| Formula | System | Functional | ¹³C Fermi contact term a [MHz] | Axial component b of the carbon-13 hyperfine tensor (A∥ = a + 2b) [MHz] | Site spin magnetisation (Voronoi-cell integration) [electrons] |
|---|---|---|---|---|---|
| diamond (carbon) | substitutional Ti dopant, charge +1, spin 1/2, about C1 symmetry, nucleus: C with 4 C at 1.52 to 1.55 Å, 3.86 Å from the atom with the most spin, the higher in isotropic coupling's size of 2 such | PBEsol on HSE06 geometries | 7.99 | 3.13 | 0.022 |
| 4H-silicon carbide | Re-for-Si substitution, 4H polytype, charge +1, spin 1, on the quasi-cubic site of Si, about C3v symmetry, nucleus: C with 4 Si at 1.88 Å, 4.82 Å from the atom with the most spin, mean of 3 alike | PBEsol on HSE06 geometries | 1.71 | 0.47 | 0.007 |